Ca4 Li1 Sn2 (space group R3̄m, No. 166) / DFT-LDA / ΔHf: -0.64 eV atom⁻¹
Al3 O6 Y1 (space group R3̄, No. 148) / MS-B86bl / ΔHf: -2.92 eV atom⁻¹
Se4 Sn1 Zn2 (space group I4̄, No. 82) / MACE-MPA-0 (machine-learned potential) / ΔHf: -0.54 eV atom⁻¹
Co4 Hf2 Mg1 Zn1 (space group Amm2, No. 38) / HSE06 hybrid DFT / ΔHf: -0.01 eV atom⁻¹
YSc3Ru6Ni2 (space group R3m) / BLYP (remark: doubtful: it includes the strain energy of another functional's geometry) / ΔHf: -0.45 eV atom⁻¹
Ti3TaAl2C2 (space group P-3m1) / PET-MAD-S 1.6 (machine-learned potential) / ΔHf: -0.78 eV atom⁻¹
Cl1 O4 Sb2 Sc1 (space group P4/mmm, No. 123) / DFT (PBEsol) / ΔHf: -2.08 eV atom⁻¹
C2 Cd1 Ge3 (space group P3m1, No. 156) / DFT (PBEsol) / ΔHf: 0.88 eV atom⁻¹
B6 Ti1 V1 (space group Cm, No. 8) / TPSS (remark: doubtful: it includes the strain energy of another functional's geometry) / ΔHf: -0.53 eV atom⁻¹
La3 Sb5 Sc1 (space group P6₃/mcm, No. 193) / PET-OMat-S (machine-learned potential) / ΔHf: -1.09 eV atom⁻¹
Li2 O3 Ru1 (space group C2/m, No. 12), C2 configuration, 50% heteroatomic pairs / SOGGA11 (remark: doubtful: it includes the strain energy of another functional's geometry) / ΔHf: -1.32 eV atom⁻¹
Au2 Mg1 S3 Se1 Si1 (space group Cm, No. 8) / PBEsol+D3(BJ) (remark: doubtful: it includes the strain energy of another functional's geometry) / ΔHf: -0.48 eV atom⁻¹
As1 In1 Sr1 (space group P6̄m2, No. 187) / HSE06 hybrid DFT / ΔHf: -0.61 eV atom⁻¹
C2 In2 Ti1 V3 (space group P3m1, No. 156) / HSE06 hybrid DFT / ΔHf: -0.55 eV atom⁻¹
Ta3Ru (space group Pm-3n) / HSE06 hybrid DFT / ΔHf: -0.36 eV atom⁻¹
Co1 Cr3 (space group Pm3̄n, No. 223) / PET-OMat-S (machine-learned potential) / ΔHf: 0.06 eV atom⁻¹